r2SCAN meta-GGA run on Ti4Nb3Pd in Pmmm finished: elastic shear modulus = 24.3 GPa, elastic modulus (E) = 68.7 GPa, Poisson's ratio ν = 0.41, volumetric mass density = 7.08 g cm⁻³, bulk modulus (K) = 134 GPa, A_U = 0.61
r2SCAN meta-GGA run on HfTiAsP in P-3m1 finished: elastic shear modulus = 87.5 GPa, elastic modulus (E) = 217 GPa, Poisson's ratio ν = 0.24, volumetric mass density = 7.88 g cm⁻³, bulk modulus (K) = 138 GPa, A_U = 0.58